DFT results

Within PBE, Y2S2Te (space group I4_1md, tetragonal) is found to have a lowest optical phonon at the zone centre (negative if imaginary) of -40.78 cm⁻¹, a mean electronic relative permittivity of 4.692 and a long-wavelength refractive index (mean over directions) of 2.166.

Within SevenNet-l3i5+D3(BJ) (machine-learned potential), Al2PAs (space group R3m, rhombohedral) (ε_[11-20] = +0.75%, uniaxial) is found to have a lowest optical phonon at the zone centre (negative if imaginary) of 85.87 cm⁻¹.

Within PET-OMAD-S (machine-learned potential), AlTi3N4 (space group P3m1, trigonal) is found to have a lowest optical phonon at the zone centre (negative if imaginary) of 126.9 cm⁻¹.

Within PBEsol, Li2ZrF6 (space group P-31m) (-1% biaxial strain in the (0001) plane) is found to have a lowest optical phonon at the zone centre (negative if imaginary) of 159.9 cm⁻¹, a mean electronic relative permittivity of 2.378, a long-wavelength refractive index (mean over directions) of 1.542 and a birefringence (extraordinary less ordinary index) of 0.014.